DFT results

crystal & symmetry & system & theory & remark & result \\
\hline
yttrium dodecaboride (YB12) & Fm-3m & fixed UB12 cell & DFT-PBEsol & - & density of states within about 0.4 eV of the Fermi energy 0.074 states/eV per atom \\
CrW2Te4Se2 & P3m1 & ISPIN = 1 & DFT-r2SCAN & - & density of states within about 0.4 eV of the Fermi energy 0.409 states/eV per atom \\
Sn3Ba4Ge9 & Cm & uniaxially strained by -0.8% along [001] & DFT-PBEsol & - & density of states within about 0.4 eV of the Fermi energy 0.428 states/eV per atom; strain energy Es 0.361 meV/atom; uniaxial tensile stress (negative in compression) -0.617 GPa \\
L12 Tl3Y & - & fixed UTl3 cell & DFT-PBEsol & - & density of states within about 0.4 eV of the Fermi energy 0.506 states/eV per atom; highest phonon frequency at q = 0 for the cell used in the calculation 141.2 cm^-1 \\
In2Cu9Ge & I4/mmm & I4/mmm site ordering, fraction of unlike pairs = 56% & SG4 & doubtful & density of states within about 0.4 eV of the Fermi energy 0.278 states/eV per atom \\
Ga3La5 & P6_3/mcm & - & DFT (LDA) & - & density of states within about 0.4 eV of the Fermi energy 1.262 states/eV per atom \\
NbW2MoS8 & Pmm2 & - & TASK & - & density of states within about 0.4 eV of the Fermi energy 0.245 states/eV per atom \\
Co2Ru10Mo3Ta & I4/mmm & external pressure of 10 GPa & DFT-PBEsol & - & density of states within about 0.4 eV of the Fermi energy 0.942 states/eV per atom \\
Ta4ReS10 & Cm & on the lattice of Ta4ReSe10 & r2SCAN+rVV10 & doubtful & density of states within about 0.4 eV of the Fermi energy 0.275 states/eV per atom; maximum atom-resolved spin moment 0.466 Bohr magnetons \\
δ-dinickel silicide & - & - & SCAN+rVV10 & - & density of states within about 0.4 eV of the Fermi energy 0.391 states/eV per atom \\
Pd4CaO8 & R-3m & - & MS0 & - & density of states within about 0.4 eV of the Fermi energy 0.731 states/eV per atom \\
Al4Pt2NiRh & Imm2 & uniaxially strained by -0.8% along [010] & DFT-r2SCAN & - & density of states within about 0.4 eV of the Fermi energy 0.402 states/eV per atom; strain energy Es 0.097 meV/atom; uniaxial tensile stress (negative in compression) -0.233 GPa \\
Nb4WCr3N4 & Amm2 & - & optB86b-vdW & - & density of states within about 0.4 eV of the Fermi energy 0.383 states/eV per atom \\
CuSc6TeSe & P-62c & - & DFT (LDA) & - & density of states within about 0.4 eV of the Fermi energy 1.167 states/eV per atom \\
Fe2CoMn3 & P2/m & at 4 GPa & DFT-PBEsol & - & density of states within about 0.4 eV of the Fermi energy 1.261 states/eV per atom; maximum atom-resolved spin moment 1.113 Bohr magnetons \\
AlZn3La12 & P4/mmm & - & DFT-HSE06 & - & density of states within about 0.4 eV of the Fermi energy 1.022 states/eV per atom \\